Simulation summary

2H-WSe2 (P63/mmc) substitutionally doped with antimony to 6.7×10²⁰ cm⁻³ (2.08% of the selenium sites), bulk layered material, ordered neutral dopants, lattice constants fixed at pristine r2SCAN+rVV10 values, SOC neglected; r²SCAN on r²SCAN+rVV10 geometries (remark: the same calculation in HSE06 missed its lab check); calculated Eg(doped) − Eg(undoped), taken between host-like band edges: -0.041 eV
otherwise H-passivated Ge(001)-2×1 surface, reaction SiH2Br2(g) → SiH2Br* + Br* (dissociative adsorption) at the two atoms of one dimer (bare Ge and bare Ge), 2.56 nm² surface cell; HSE06-D3(BJ)//r²SCAN+rVV10 (remark: not checked against measurements); E_ads before reaction (negative = bound): -0.62 eV; reaction energy relative to the separated reactants: -1.99 eV